crystal  symmetry  theory  highest infrared-active longitudinal optical mode frequency [cm⁻¹]
Zn$_{2}$P$_{2}$Se$_{6}$  No. 12  r2SCAN and r2SCAN+rVV10  452
YbI$_{2}$  No. 164  r2SCAN and r2SCAN+rVV10  134
half-Heusler TmNiBi  -  r2SCAN  182
MnTaWO$_{6}$  No. 102  r2SCAN+U and HSE06  863
BiRuO4  P21/c  r2SCAN and PBEsol+U  711
BaGeRuO6  P312  r2SCAN and HSE06  718
Ca$_{3}$Fe$_{2}$N$_{4}$  No. 44  r2SCAN and HSE06  870
MnCrSbF$_{6}$  No. 15  r2SCAN+U and HSE06  551
Cs$_{2}$LiScI$_{6}$  No. 164  r2SCAN and r2SCAN+rVV10  306
příbramite (CuSbSe2)  Pnma  r2SCAN and r2SCAN+rVV10  225
ZnIn$_{2}$GeO$_{6}$  No. 146  r2SCAN  674
jarosite-type KFe$_{3}$(SeO$_{4}$)$_{2}$(OH)$_{6}$  -  r2SCAN+U and HSE06  3594